Simulation summary

We ran revPBE on ordered Ge$_{1.5}$Si$_{1.5}$N$_4$ (Pm) (under biaxial strain of +1.5% in the (001) plane) and found that its directional harmonic mean hole mass ⟨1/m$_h$*⟩⁻¹ is 1.169 m0.

We ran DFT (PBE) on InGaScAlO$_6$ (Cm) (under biaxial strain of -1.5% in the (001) plane) (remark: doubtful) and found that its directional harmonic mean hole mass ⟨1/m$_h$*⟩⁻¹ is 4.211 m0.

When YSeH (P-6m2) (+1% biaxial strain in the (0001) plane) is calculated with DFT (LDA), the directional harmonic mean hole mass ⟨1/m$_h$*⟩⁻¹ is 0.192 m0.

We ran DFT (PBEsol) on Zn2HfSnO6 (R3) (remark: doubtful) and found that its directional harmonic mean hole mass ⟨1/m$_h$*⟩⁻¹ is 3.917 m0.

We ran DFT (LDA) on ordered Na$_{0.75}$Li$_{0.25}$S (P$\bar{3}$m1) (under biaxial strain of +2.4% in the (0001) plane) (remark: doubtful) and found that its directional harmonic mean hole mass ⟨1/m$_h$*⟩⁻¹ is 1.132 m0.

We ran DFT (r2SCAN) on ordered Hf$_{0.5}$Ti$_{0.5}$GeO$_4$ (C2/m) (under biaxial strain of +2% in the (010) plane) and found that its directional harmonic mean hole mass ⟨1/m$_h$*⟩⁻¹ is 1.893 m0, its strain energy per atom is 9.656 meV/atom and its mean biaxial stress (tension positive) is 7.505 GPa.

We ran DFT (PBE) on LiMgAlF$_6$ (P312) (remark: doubtful) and found that its directional harmonic mean hole mass ⟨1/m$_h$*⟩⁻¹ is 2.485 m0.

When MgPbZn2Te4 (P-4m2) is calculated with DFT (PBE), the directional harmonic mean hole mass ⟨1/m$_h$*⟩⁻¹ is 0.710 m0.

When MgCdZnS$_3$ (P3m1) is calculated with WC, the directional harmonic mean hole mass ⟨1/m$_h$*⟩⁻¹ is 0.446 m0.

We ran DFT (r2SCAN) on 3C-silicon carbide and found that its directional harmonic mean hole mass ⟨1/m$_h$*⟩⁻¹ is 0.458 m0. In the lab, it shows a hole mass of 0.45 m_e (3C).

We ran DFT (LDA) on AlB$_3$N$_4$ (Imm2) (at 3 GPa) (remark: doubtful) and found that its directional harmonic mean hole mass ⟨1/m$_h$*⟩⁻¹ is 1.078 m0.

When willemite-II silicon nitride (+3% biaxial strain in (001), no Poisson relaxation) is calculated with GFN1-xTB (tight binding) (remark: doubtful), the directional harmonic mean hole mass ⟨1/m$_h$*⟩⁻¹ is 2.557 m0.